First-principles data

cubic cobalt disilicide [Fm-3m, no. 225], Cu at the Si position by RPBE + defect scattering theory (remark: not checked against measurements) → dρ_0/dc (c → 0) 18.1 μΩ cm per at.%
orthorhombic intermetallic Al6Re [Cmcm, no. 63], O interstitial by PBEsol + defect scattering theory (remark: not checked against measurements; only the initial slope, as a whole at.% may add far less) → average residual resistivity per at.% over crystal directions, dilute limit 19.4 μΩ cm per at.%
cubic iridium [Fm-3m, no. 225], substitutional Mn impurity by PBEsol + defect scattering theory (remark: spin-orbit coupling would change it; the functionals differ widely) → dρ_0/dc (c → 0) 1.57 μΩ cm per at.%
ZrSi2 [Cmcm], Co on Si's site, the 4c Si site whose nearest neighbor is Si at 2.39 Å by r2SCAN + defect scattering theory (remark: not checked against measurements; it's magnetic in only some functionals) → average residual resistivity per at.% over crystal directions, dilute limit 33.4 μΩ cm per at.%, a-axis residual resistivity per atomic percent in the dilute limit 26.5 μΩ cm per at.%, b-axis residual resistivity per atomic percent in the dilute limit 55.0 μΩ cm per at.%, specific residual resistivity along the c axis (dilute limit) 18.7 μΩ cm per at.%
cubic cobalt monosilicide [P213, no. 198], Pd at the Co position by r2SCAN + defect scattering theory (remark: not checked against measurements; only the initial slope, as a whole at.% may add far less; may not be converged with the cell's size) → dρ_0/dc (c → 0) 63.4 μΩ cm per at.%
cubic trimolybdenum silicide [Pm-3n, no. 223], Si self-interstitial by r2SCAN + defect scattering theory (remark: not checked against measurements; a host atom left its site as it relaxed) → dρ_0/dc (c → 0) 31.2 μΩ cm per at.%
Ru2Al3 [I4/mmm], off-center O on Ru's site by RPBE + defect scattering theory (remark: not checked against measurements) → average residual resistivity per at.% over crystal directions, dilute limit 40.4 μΩ cm per at.%
hexagonal tantalum disilicide [P6222, no. 180], W at the Ta position by LAK + defect scattering theory (remark: not checked against measurements) → average residual resistivity per at.% over crystal directions, dilute limit 14.5 μΩ cm per at.%